* a free-standing (011) film of 8 cation layers cut from polar orthorhombic (Pca21) Hf0.5Zr0.5O2, polar axis c, Hf and Zr in alternate planes, 1×2 cell, with 3 × (F⁻ added on the positive face and O replaced by F on the negative face) per 75 Å² cell: one-shot HSE06 on r2SCAN+rVV10 orbitals and geometries (remark: not checked against measurements; includes the effect of the field from its faces' net charge; the bare film is only metastable; it may have no barrier to the lower form; only metastable) surface charge-pair formation energy E_f with respect to the clean film (per pair, HF in, H2O out, favorable if negative) -3.056 eV
* unsupported (101) nanosheet comprising 6 cationic layers of orthorhombic Pca21-ZrO2, polar axis c, with 1 × (OH⁻ added on the positive face and H⁺ added on the negative face) per 37 Å² cell: PBEsol on r2SCAN+rVV10 geometries (remark: not checked against measurements; the bare film is only metastable) reaction energy relative to the bare film per pair of charges added to the surfaces, with uptake of H2O (negative if favorable) -2.565 eV
* unsupported 6-cation-layer HfO2 (001) slab cleaved from the tetragonal P42/nmc phase, indexed on a 3.6 × 3.6 × 5.2 Å cell, with 2 × (O replaced by 2 F) on each face per 25 Å² cell: HSE06 on r2SCAN+rVV10 geometries (remark: not checked against measurements; the bare film is only metastable; it may have no barrier to the lower form; only metastable) ΔE per O → 2 F exchange vs. the bare slab (HF in, H2O out, negative if favorable) -1.679 eV, ionization potential change ΔI compared with the bare slab (bulk valence band top to vacuum level, both faces averaged) 0.49 eV